First-principles data

Calculations on ZnSe(110) [F-43m]/Ga2Se3(010) [Cc] with r2SCAN+rVV10 yield a W_sep of 1.06 J m⁻², a shortest nearest-neighbour distance across the interface of 2.41 Å and an interface dipole Δ of 0.431 eV.
With r2SCAN+rVV10, we obtain for Sc2Se3(001) [Fddd]/BiOF(001) [P4/nmm] a W_sep of 0.683 J m⁻², a shortest nearest-neighbour distance across the interface of 2.15 Å and an interface dipole Δ of 1.45 eV.
Calculations on a Sr2Sn(100) [Pnma]/SrCaSn(100) [Pnma] junction, coincidence cell 2 with r2SCAN+rVV10 with HSE06 band edges yield a valence band offset of the film with respect to the substrate of 0.156 eV and a conduction band offset of the film with respect to the substrate of 0.0648 eV.
With r2SCAN+rVV10 with HSE06 band edges, we obtain for a BeO(0001)A [P63mc]/SnSe(100) [Pnma] junction a valence band offset of the film with respect to the substrate of -3.82 eV and a conduction band offset of the film with respect to the substrate of 4.80 eV.